compound & space group & case & method & remark & result \\
\hline
a-In–Ga–Zn–O with cation ratio In:Ga:Zn = 10:1:1 & - & O atom (bonded to 3 In; 2.95 Å from the defect) at an O vacancy (charge 0; the missing O was bonded to 3 In; nearest metals In at 1.4 Å, In at 2.1 Å, In at 2.2 Å, In at 3.2 Å and In at 3.6 Å) & r²SCAN & not checked against measurements; a learned potential made the glass; with the core hole its sign may differ & O 1s BE shift (initial state only) vs. mean O BE of the defect-free film 0.24 eV; ΔE_B(O 1s, initial state) with respect to the same site in the defect-free cell 0.23 eV \\
a-In–Ga–Zn–O with cation ratio In:Ga:Zn = 1:1:4 & - & O atom (bonded to 1 In and 3 Zn; 3.97 Å from the defect) at an O vacancy (charge 0; the missing O was bonded to 1 In, 1 Ga and 1 Zn; nearest metals Ga at 1.4 Å, In at 1.8 Å, Zn at 2.5 Å, In at 3.5 Å and In at 3.5 Å) & HSE06 on r2SCAN geometries & such values missed their lab check; a learned potential made the glass & ¹⁷O quadrupolar coupling constant C_Q -2.76 MHz \\
aqueous conversion of [Ce(C3H3O4)(OH)(H2O)6]²⁺ (square antiprismatic, singlet, ligand bound by 1 carboxyl O, protonated at carboxyl O) to [Ce(C3H3O4)(OH)(H2O)6]²⁺ (tricapped trigonal prismatic, singlet, ligand bound by 2 carboxyl O, protonated at carboxyl O) & - & ligand, in any protonation state: malonate & LC-ωPBE-D3(BJ)/SMD//B3LYP-D4 with no outer waters & not checked against measurements & ΔG⦵ at 25 °C 6.4 kJ mol⁻¹ \\
SiClF₂* → SiF₂* + Cl* on Co/Si-terminated CoSi(100) & - & - & rev-vdW-DF2 & not checked against measurements & reaction energy with each species adsorbed separately 0.19 eV \\
isolated neutral Li–Re atom pair & - & lowest electronic state found, relative to the separate atoms & scalar-relativistic r2SCAN & not checked against measurements & interaction energy at a separation of 0.125 Å 9390.0 eV; interaction energy at a separation of 0.15 Å 6688.5 eV; interaction energy at a separation of 0.2 Å 3692.6 eV; interaction energy at a separation of 0.25 Å 2241.3 eV; interaction energy at a separation of 0.3 Å 1464.0 eV; interaction energy at a separation of 0.35 Å 1001.5 eV \\
dehydrated a-SiO₂ surface carrying free OH groups (1.4 per nm²) alongside strained, exposed Si atoms & - & surface O atom (bonded to Si, and to Al of the adsorbate; 1.8 Å below the adsorbate-free surface's top heavy atom) beside reacted AlMe2(OiPr) (inserted into a surface Si-O bond), coverage 0.69 per nm² & r2SCAN ΔSCF on r2SCAN+rVV10 geometries & its lab check passed, but had no case like this; one small patch, and a learned potential made the glass; the surface is metastable, as it has a lower form; other products may be lower & BE(O 1s) relative to E_vac of the surface prior to adsorption (single-line experimental calibration) 536.69 eV; O 1s core-level shift with respect to the substrate line -1.48 eV; initial-state component of the O 1s binding energy shift with respect to the substrate line -1.16 eV; O 1s final-state shift vs. the substrate line -0.32 eV \\
B-Lu codoped zincblende AlN with 8.33% and 8.33% of the cations replaced, respectively & - & stress-free, one quasi-random Al40B4Lu4N48 cell & r2SCAN+rVV10 & - & mean net Bader charge of Al 2.49 e; mean net Bader charge of Lu 1.90 e; mean net Bader charge of B 2.16 e; mean net Bader charge of N -2.41 e \\
reaction Al(iPr-amd)(C2H5)2* → Al(C2H5)2* + iPr-amd* on Al-terminated θ-CuAl2(001) & - & iPr-amd: N,N'-diisopropylacetamidinate & RPBE//rev-vdW-DF2 & this method puts whole depositions too far uphill & reaction energy with each species adsorbed separately -0.96 eV \\
TiN & Fm-3m & step along [010] on the (100) surface, unreconstructed, one layer high, from the vicinal (501) surface with terraces 10.5 Å wide & LDA on rescaled PBEsol geometries & rough, as it depends on the slab's thickness; such dipoles came out smaller than the few measured ones & dipole moment per step-edge period μ_step (positive for a work function decrease) 0.002 D \\
amorphous Si₃N₄ with 4.3 NH₂ and 4.3 NH per 100 Å² of surface & - & reaction N-H* + Ru(acac)3 → N-Ru(acac)2* + Hacac (Ru(acac)3 = tris(acetylacetonato)ruthenium) at a full inhibitor layer of acetic acid (bound by AcOH + NH2* → C2H3O2* + NH3; 4.3 per nm²), less one molecule per cell,, 1.16 nm² cell & r2SCAN+rVV10 & not checked against measurements; from a constrained structure, not a true saddle; its edge-sharing tetrahedra may be unusually reactive; one patch of a glass that a learned potential made; the slab has a lower form & transition-state energy referenced to the reactants at infinite separation 1.45 eV; activation barrier relative to the adsorbed state 2.63 eV; shift of the transition-state energy by the inhibitor, inhibited less uninhibited surface, each at its best site 1.00 eV \\
unsupported 5-cation-layer Hf₀.₅Zr₀.₅O₂ (011) slab cleaved from the antipolar Pbca phase & - & indexed on a 10.0 × 5.2 × 5.1 Å cell, Hf and Zr in alternate planes, bare & LDA on r2SCAN+rVV10 geometries & not checked against measurements & bulk energy of the parent phase with respect to monoclinic P21/c bulk 26.8 meV per cation \\
aqueous conversion of [MoO2(OH)2(H2O)] (distorted trigonal bipyramidal, singlet) to [MoO2(OH)2(H2O)2] (octahedral, singlet) & - & balanced by liquid water & PBE0-D3(BJ)/SMD//B3LYP-D4 with no outer waters & not checked against measurements & ΔG⦵ at 25 °C 14.3 kJ mol⁻¹ \\
amorphous Ga2O3 & - & - & r²SCAN & a learned potential made the glass & share of linked metal-oxygen polyhedra that share a corner 85 %; share of linked metal-oxygen polyhedra that share an edge 15 %; share of linked metal-oxygen polyhedra that share a face 0 % \\
anatase TiO2 & I41/amd & interstitial Ga, in the lowest form on its migration path & r²SCAN & not checked against measurements & charge-state +3 relaxation volume, Fermi level pinned to the valence band edge 11.8 Å3; defect relaxation volume in charge state +3 at E_F = E_CBM 10.1 Å3 \\
Si3Ge (P-4m2) with Al on 2.08% of the Ge sites (2.5×10²⁰ cm⁻³) & - & ordered alloy, periodic array of neutral dopants, at the undoped r2SCAN lattice, no spin-orbit coupling & r²SCAN & not checked against measurements & energy of the conduction valley at 0.33 of the way from Γ to Z relative to the band edge (undoped host) 0.189 eV; change on doping in the energy of the conduction valley at 0.33 of the way from Γ to Z relative to the band edge -0.011 eV \\
hydrogen-terminated Si(111) surface & - & reaction SiHCl(g) + H* → SiH2Cl* (insertion in a surface bond) at a surface Si atom, 1.15 nm² cell & r2SCAN+rVV10 & its k-points omit Γ, so the gap may be too wide & slab HOMO energy vs. vacuum before reaction -5.00 eV; slab LUMO energy relative to vacuum before the reaction step -3.74 eV \\
CoSi2 & Fm-3m & W on Co's site, rich limits set by the pure elements or spontaneous vacancies, ignoring other compounds & RPBE on r2SCAN geometries & not checked against measurements & solution energy of W under Co-rich conditions, relative to bulk W 3.11 eV; solution energy of W under Si-rich conditions, relative to bulk W 1.87 eV \\
short-circuited Pt(110)/wurtzite Al₀.₆₇Sc₀.₃₃N(0001)/Pt(110) capacitor & - & 8 cation planes thick, ordered alloy with zigzag chains of the rarer cation, fcc Pt strained to fit the film, abrupt single-domain model & TASK on r2SCAN+rVV10 geometries & the same calculation in r2SCAN+rVV10 missed its lab check; the electrode is strained by up to 6.5%; includes any change in the interface's bonding & change in electron Schottky barrier height on polarization reversal (P away from minus toward the electrode) 0.19 eV \\
Zr₅CuBi₃ & P6₃/mcm & r2SCAN structure & r²SCAN & - & ⟨v_F⟩ 3.97 ×10⁵ m/s \\
gas-phase reaction HfCl3(NMe2) → HfHCl3 + MeN=CH2 & - & - & PBE0-D3(BJ) & not checked against measurements; the saddle lies below the separated products & ΔH‡_298K for a single step 192.2 kJ mol⁻¹; single-step entropy of the transition state relative to the reactants at 298 K and 1 bar -8 J/(mol K) \\
glassy InGaZnO₄ & - & In atom (neighbours O at 2.07, 2.07, 2.08, 2.17 and 2.38 Å; nearest metal In at 3.20 Å; 3.88 Å from the defect) at interstitial H (charge 0; as H on metal; nearest metals Zn at 1.7 Å, Zn at 2.0 Å, Ga at 2.7 Å, Zn at 2.9 Å and In at 3.2 Å) & LAK on r2SCAN geometries & a learned potential made the glass; the isotropic part lacks core polarization; this form is never the stable one in HSE06 & isotropic part of the ¹¹⁵In hyperfine tensor -38.3 MHz; principal value of A(¹¹⁵In) with the smallest magnitude -36.9 MHz; middle eigenvalue of the In-115 hyperfine matrix (ordered by magnitude) -38.2 MHz; ¹¹⁵In HFCC (largest-magnitude principal component) -39.8 MHz \\
W(110) (clean surface) & - & reaction Ru(tmm)(CO)3 → C7H5O3Ru* + H* (by C-H scission; Ru(tmm)(CO)3 = tricarbonyl(trimethylenemethane)ruthenium) at a full inhibitor layer of pyridine (bound by pyridine → C5H4N* + ½ H2; 4.7 per nm²), less one molecule per cell,, 1.48 nm² cell, gas at 10 Pa & transition-state theory on r2SCAN+rVV10 & not checked against measurements; assumes that the H is carried off; from a constrained structure, not a true saddle; the inhibitors move aside, over an unknown barrier; the top may be a constrained point on the way into the layer; with estimated vibrations & base-10 logarithm of the per-site net rate in s⁻¹ at 150 °C, assuming no competing reactions -2.8; base-10 logarithm of the per-site net rate in s⁻¹ at 250 °C, assuming no competing reactions -2.9; base-10 logarithm of the per-site net rate in s⁻¹ at 350 °C, assuming no competing reactions -2.9 \\
gas-phase negative-ion formation process BiCl + e⁻ → Cl⁻ + Bi & - & - & CCSD(T)//ωB97X-D3(BJ) & not checked against measurements & thermodynamic threshold (T = 0 K) -0.59 eV \\
NiSi₂ (nickel disilicide) & Fm3̄m & self-supporting film (orientation (111), thickness 0.31 nm), 3 atomic layers, both faces Si-terminated and cut 0.78 Å above the next Ni layer & r²SCAN & not checked against measurements & energy per atom relative to the bulk crystal at 0 K 0.627 eV atom⁻¹; excess energy per unit nominal surface area at 0 K 1.20 J/m^2 \\